Computed values

compound	symmetry	system	method	remark	result	observed
ordered Mg0.5Zn0.5O	P4/mmm, tetragonal	substitutional Sb on the Mg site, 1 out of 8	LDA	doubtful: it includes the strain energy of another functional's geometry	substitutional energy 7.2 eV	-
ScInO3	R-3	-	r²SCAN	-	formation energy -2.8 eV atom⁻¹	-
NaYAsBr	P4/mmm, tetragonal	neutral vacant Br site, simulation box of 32 atoms	PBEsol	-	DOS within ~0.4 eV of E_F 0.135 states/eV per atom	-
TiSnS4	Imma, orthorhombic	(110) surface, 7.5 Å thick film	PBEsol	-	valence band maximum below the vacuum level 6.1 eV	-
rock-salt KI	-	substitutional Ag on the K site, 1 out of 16	HSE06@PBE	-	computed widest band gap in the vicinity of the Fermi level 4.261 eV; computed electronic gap between occupied and empty levels 4.261 eV	undoped KI (Fm-3m): band gap = 6.34 eV
MgSn2Br6	P-31m, trigonal	-	r²SCAN	-	average high-frequency dielectric constant 4.857; zero-frequency electronic refractive index (directional average) 2.204	-
LiCo2S2O2	Cm, monoclinic	substitutional P on the O site (site 2 of 3), dopant: P, 25%	PBEsol	-	DOS within ~0.4 eV of E_F 0.530 states/eV per atom; spin polarization near E_F -8.15 %; cell spin magnetic moment 0.747 Bohr magnetons; maximum local spin moment 0.342 Bohr magnetons	-
Al3As2Sb	P3m1, trigonal	(11-20) surface, 4.1 Å thick film	HSE06@PBE	-	electron affinity 3.4 eV	-
Sc2Ge2Se5	P-3m1	sheet, 2 layers	LDA	-	electron affinity 5.2 eV	-
ordered In0.5Ga0.5N	P3m1, trigonal	at a (0001) biaxial strain of +1.5%, indices referred to the ordered structure's axes	PBEsol	-	unit-cell parameter a 3.404 Å; lattice constant c 10.90 Å	-
ordered Hf0.25Zr0.25Ti0.5Si	P-1, triclinic	substitutional Ga on the Si site (next to 1 Hf, 2 Si, 4 Ti and 2 Zr), 1 out of 16	r²SCAN	-	DOS within ~0.4 eV of E_F 0.350 states/eV per atom	-
Hf4CN3	Pm-3m, cubic	neutral N self-interstitial, simulation box of 32 atoms	PBE	-	DOS within ~0.4 eV of E_F 0.260 states/eV per atom	-
SrCu2S2	I4/mmm	P substituting for S, 1 in 10	PBEsol	-	substitutional energy 1.4 eV	-
BaMg4Si3	P4/mmm	Ge substituting for Si (9-fold site), 16.7% Ge	PBEsol	-	DOS within ~0.4 eV of E_F 0.192 states/eV per atom	-
SnNbS4	P3m1, trigonal	substitutional In on the Nb site, 1 out of 4	PET-OMat-S (machine-learned potential)	doubtful: it includes the strain energy of another functional's geometry	substitutional energy 1.7 eV	-
ordered NiPtGe0.5Si1.5	Pm, monoclinic	-	optB88-vdW	doubtful: it includes the strain energy of another functional's geometry	ΔH_mix relative to Ni4GeSi3 (Pm) and Pt4GeSi3 (Pm) 6.870 meV per atom	-
HfZrPtS6	-	neutral antisite S on the Pt sublattice in a sheet, simulation box of 36 atoms	HSE06@PBE	doubtful	electron affinity 4.7 eV	-
rutile ZnF2	P42/mnm	(110) surface, 13.3 Å film	PBE	doubtful: it includes the strain energy of another functional's geometry	surface energy 0.4 J m-2	-
VNiSi	F-43m	neutral Ni-on-V antisite, 24-atom cell, from the pure elements	MACE-MPA-0 (machine-learned potential)	-	E_f 0.6 eV	-
GaTe	R3m	sheet, 1 layer	LDA	-	valence band maximum below the vacuum level 5.5 eV	GaTe (C2/m): ionisation energy = 4.95 eV
CsCl-type TiFe	-	(110) surface, 12.4 Å thick film	PBEsol	doubtful	DOS within ~0.2 eV of E_F 0.709 states/eV per atom	-
LuAl3O6	R-3	-	MACE-MPA-0 (machine-learned potential)	-	volume per atom 10 Å³/atom	-
Y2ScInAlN5	Imm2, orthorhombic	-	LDA	doubtful: it includes the strain energy of another functional's geometry	ΔH_mix relative to Sc3InAlN5 (Imm2) and Y3InAlN5 (Imm2) 10.29 meV per atom	-
InAlS3	R-3, rhombohedral	substitutional Cd on the In site, dopant: Cd, 12.5%	HSE06+D3(BJ)	doubtful	cell spin magnetic moment 1 Bohr magnetons	-